## Heusler Co2FeGe in Fm-3m
r2SCAN results
modulus of elasticity in shear: 103 GPa
E-modulus: 265 GPa

## HfTi4C4As in P-6m2
r2SCAN results
formation energy: -1.0 eV/atom

## PdBiO4 in #65
r2SCAN results
ρ_calc: 8.33 g/cc
energy above the convex hull of competing phases: 128 meV per atom
cohesion energy: 3.67 eV/atom
DOS(E_F): 0.41 per eV per atom

## Co2Zn3 in P4132
r2SCAN results
net magnetic moment μ: 0.6 μB per atom